First-principles data

r2SCAN predicts that interstitial La in amorphous Al2SiO5 (q = 0, ensemble mean over amorphous models, lowest-energy site in each) (remark: a learned potential made the glass; charge or spin leaves the guest in some cells) has an electrons lost by La according to Bader charge analysis of 2.06 e and a total magnetic moment of 1 μB. r2SCAN gives La replacing Nb at the coherent twin interface with (112) twin plane in columbium in Im-3m (with an in-plane translation away from the ideal structure) a lanthanum Bader net charge at the nearest site to the fault plane of 0.22 e, a nearest-neighbour distance of La at the site closest to the fault plane of 2.857 Å, a QTAIM charge of La at a site remote from the fault of 0.15 e, a distance between La and its closest neighboring atom, far from the fault of 2.948 Å and a relaxation volume far from the fault of 8.5 Å^3. r2SCAN predicts that substitutional La on the Ta site in amorphous Ta2N (unweighted average over sites) (remark: a learned potential made the glass) has an electrons lost by La according to Bader charge analysis of 1.21 e, a VB(La) of 18.4 Å^3, a magnetic moment on La of 0.0 μB and a nearest-neighbour distance from La of 2.43 Å. r2SCAN gives interstitial La in amorphous Ga2O3 (q = +1, ensemble mean over amorphous models, lowest-energy site in each) (remark: a learned potential made the glass) an electrons lost by La according to Bader charge analysis of 2.21 e and a total magnetic moment of 0 μB. r2SCAN gives an extra La atom in H-free amorphous silicon oxycarbide with 9% C (in charge state +1, mean value across supercells) (remark: the glass is a bond-switching model) a Bader net charge qB of La at the initial site of the migration path of 2.12 e, a M_tot (initial state of migration) of 0 μB, a NN distance of La (initial state, IS, of the migration path) of 2.24 Å and a distortion energy of the amorphous matrix in the initial state of migration of 5.56 eV. r2SCAN gives an O vacancy next to N at the O position (VO–NO) in hexagonal lanthanum sesquioxide in P-3m1 (charge state +1, O site with 4 La neighbours at 2.37–2.45 Å and O site with 6 La neighbours at 2.73 Å) a Bader charge of one La atom 3.8 Å from the defect center of 2.06 e, a Bader charge of one O atom 4.0 Å from the defect center of -1.38 e, a q_Bader(La) averaged over 2 atoms 4.1 Å from the defect center of 2.06 e, a q_Bader(O) averaged over 2 atoms 4.3 Å from the defect center of -1.43 e, a Bader charge of one O atom 5.6 Å from the defect center of -1.42 e and a Bader charge of one La atom 6.3 Å from the defect center of 2.09 e. r2SCAN predicts that an extra La atom in OSG (SiCOH) with a methyl group on every Si (q = 0, ensemble mean over amorphous models, lowest-energy site in each) (remark: the glass is a bond-switching model) has an electrons lost by La according to Bader charge analysis of 2.09 e and a total magnetic moment of 1 μB. r2SCAN predicts that an extra La atom in amorphous W2N (relaxed from the largest voids, mean over sites) (remark: a learned potential made the glass) has a Bader effective charge of La at its stable site, positive for electron loss of 1.68 e, a V_Bader(La) at the energy minimum of 18.4 Å^3, a local moment on the La atom at its resting site of 0.0 μB and a shortest interatomic distance from La after relaxation of 2.42 Å. r2SCAN predicts that La on Ti's site in amorphous TiN (mean over sites) (remark: a learned potential made the glass) has an electrons lost by La according to Bader charge analysis of 1.67 e, a VB(La) of 18.1 Å^3, a magnetic moment on La of 0.0 μB and a nearest-neighbour distance from La of 2.31 Å. r2SCAN predicts that an extra La atom in amorphous SiO2 with one OH group to six Si (charge +1, mean over cells' lowest sites) (remark: the glass is a bond-switching model) has an electrons lost by La according to Bader charge analysis of 2.24 e and a total magnetic moment of 0 μB. r2SCAN predicts that interstitial La in amorphous La2O3 (in charge state +3, mean value across supercells) (remark: a learned potential made the glass; a saddle is unconfirmed) has a q_Bader(La) at the migration saddle of 1.99 e, a net spin moment at the migration saddle point of 0 μB, a first-neighbor distance of La at the saddle point for migration of 2.19 Å and an elastic strain energy of the glass network at the migration transition state of 6.69 eV. r2SCAN predicts that La replacing Ta at the coherent twin interface with (112) twin plane in elemental tantalum in Im-3m (with an in-plane translation away from the ideal structure) has a lanthanum Bader net charge at the nearest site to the fault plane of 0.20 e, a nearest-neighbour distance of La at the site closest to the fault plane of 2.849 Å, a QTAIM charge of La at a site remote from the fault of 0.13 e, a distance between La and its closest neighboring atom, far from the fault of 2.938 Å and a relaxation volume far from the fault of 7.9 Å^3. r2SCAN predicts that an extra La atom in amorphous SiBCN with 8% H (charge +1, mean over cells) (remark: the glass is a bond-switching model) has a q_Bader(La) at the migration saddle of 2.11 e, a net spin moment at the migration saddle point of 0 μB, a first-neighbor distance of La at the saddle point for migration of 2.32 Å and an elastic strain energy of the glass network at the migration transition state of 4.30 eV. r2SCAN gives La on Rh's site in Rh in Fm-3m a QTAIM atomic charge q(La) of 1.18 e, a magnetic moment on the La atom of 0.0 μB, a relaxation volume of 13.4 Å^3 and a nearest La–Rh separation of 2.78 Å. r2SCAN gives one La interstitial in FSG (SiOF) with 7% F (in charge state +1, mean value across supercells) (remark: the glass is a bond-switching model; charge or spin leaves the guest in some cells) a q_Bader(La) at the migration saddle of 2.27 e, a net spin moment at the migration saddle point of 0 μB, a first-neighbor distance of La at the saddle point for migration of 2.02 Å and an elastic strain energy of the glass network at the migration transition state of 9.79 eV. r2SCAN predicts that interstitial La in amorphous InGaZnO4 (in charge state +3, mean value across supercells) (remark: a learned potential made the glass) has a Bader net charge qB of La at the initial site of the migration path of 2.22 e, a M_tot (initial state of migration) of 0 μB, a NN distance of La (initial state, IS, of the migration path) of 2.30 Å and a distortion energy of the amorphous matrix in the initial state of migration of 4.60 eV. r2SCAN predicts that vacancy-assisted La migration in scandium trialuminide in Pm-3m (on the Al sublattice, in a pair with one Al vacancy) has a QTAIM charge of La in the ground-state configuration of 0.65 e, a local magnetic moment on La in the most stable configuration of 0.0 μB, a ΔV_rel (ground state) of 17.1 Å^3, a minimum La-Sc distance in the ground state of 2.77 Å and a minimum La-Al distance in the ground state of 2.85 Å.